Calculations on an H atom (of a hydroxyl; nearest O at 0.978 and 1.93 Å; its O has Ga at 2.12 Å (which has 4 O), In at 2.15 Å (6 O), In at 2.24 Å (6 O)) at an O vacancy holding two H (charge +2; as one H on metal and a hydroxyl; the missing O was bonded to 2 In and 2 Ga; nearest metals Ga at 2.0 Å, In at 2.3 Å, Ga at 2.3 Å, In at 3.0 Å and In at 3.3 Å) in amorphous ternary oxide containing indium and gallium in a mole ratio of 1 to 1 with r²SCAN (remark: such values missed their lab check, which had only other elements; a learned potential made the glass) yield a quadrupole coupling C_Q of ²H of 0.254 MHz and a field-gradient asymmetry η of 0.01.
Calculations on an H atom (of a hydroxyl; nearest O at 0.972 and 2.11 Å; its O has Ga at 2.04 Å (which has 5 O), Zn at 2.17 Å (6 O), In at 2.36 Å (5 O)) at interstitial H (charge +1; as a hydroxyl; nearest metals Ga at 2.5 Å, In at 2.5 Å, Ga at 2.8 Å, Zn at 2.9 Å and In at 2.9 Å) in amorphous InGaZnO_x (In/Ga/Zn molar ratio 2/1/3) with HSE06 on r2SCAN geometries (remark: such values missed their lab check, which had only other elements; a learned potential made the glass) yield a quadrupole coupling C_Q of ²H of 0.277 MHz and a field-gradient asymmetry η of 0.07.
With r²SCAN, we obtain for an H atom (neighbours In at 1.90 Å (which has 4 O), In at 2.10 Å (5 O); nearest O at 2.48 and 2.63 Å) at interstitial H (charge -1; as H on metal; nearest metals In at 1.9 Å, In at 2.1 Å, Ga at 2.8 Å, In at 3.0 Å and Ga at 3.0 Å) in amorphous InGaZnO_x (In/Ga/Zn molar ratio 1/4/1) (remark: such values missed their lab check, which had only other elements; a learned potential made the glass; usually not the lowest form at this charge) a quadrupole coupling C_Q of ²H of 0.030 MHz and a field-gradient asymmetry η of 0.85.
With HSE06 on r2SCAN geometries, we obtain for an H atom (neighbours Ga at 1.55 Å (which has 3 O); nearest O at 2.70 and 2.78 Å) at an O vacancy holding one H (charge +1; as H on metal; the missing O was bonded to 2 In and 2 Ga; nearest metals Ga at 1.8 Å, Ga at 2.6 Å, In at 2.7 Å, Ga at 3.5 Å and Ga at 3.5 Å) in amorphous In-Ga oxide (In:Ga = 2:1) (remark: such values missed their lab check, which had only other elements; a learned potential made the glass; includes a lasting rearrangement of the glass) a quadrupole coupling C_Q of ²H of 0.080 MHz and a field-gradient asymmetry η of 0.05.